With r²SCAN, we obtain for a Ga atom (bonded to 4 O; 3.12 Å from the defect) at interstitial H (charge +1; as a hydroxyl; nearest metals Ga at 2.4 Å, Ga at 2.6 Å, Zn at 2.6 Å, Zn at 2.9 Å and Ga at 3.0 Å) in InGaZnO$_4$ (amorphous, low density, 5.53 g/cm³) (remark: not checked against measurements; a learned potential made the glass; without the cell's charged background, about 0.2 eV higher per unit of positive charge; with the core hole its sign may differ) an initial-state Ga 1s binding energy relative to the average for gallium in the defect-free film of 0.45 eV and a Ga 1s binding energy shift without final-state effects, relative to the same atom in the absence of the defect of 0.13 eV.